Computed values

Si-I, C_i defect, charge -1, spin 1/2, about Cs symmetry, nucleus: Si with 4 Si at 2.36 to 2.44 Å, 5.72 Å from the atom with the most spin by r2SCAN on HSE06 geometries -> net spin on the atom (in its Voronoi cell) 0.042 electrons